ordered Sn0.1Si0.9 [P2/c] by r2SCAN+rVV10 → E_form 0.0 eV/atom
Ag3Pd [Cmmm] by r²SCAN → E_form -0.1 eV/atom
LiCoMnO4 [P4122] by r2SCANh → E_form -1.9 eV/atom
GdHf16VC9N36 [P3m1] by r²SCAN → E_form -1.2 eV/atom
SiTe2 [I4_1/a] by r2SCAN+rVV10 → E_form 0.0 eV/atom
Y3CsTe4 [R-3m] by PBEsol → E_form -1.4 eV/atom
Ta2AlCS2 [P6_3/mmc] by r2SCAN+rVV10 → E_form -0.8 eV/atom
TaSi [Immm] by r²SCAN → E_form -0.5 eV/atom
Hf2Ta13Hg3 [Cmm2] by r²SCAN → E_form 0.0 eV/atom
Sc24NaSb6N21 [P-31m] by r²SCAN → E_form -1.9 eV/atom
CuTi28C24 [R-3], nonmagnetic calculation by r²SCAN → E_form -0.9 eV/atom
AuV3C2 [P-3m1], nonmagnetic calculation by r²SCAN → E_form -0.5 eV/atom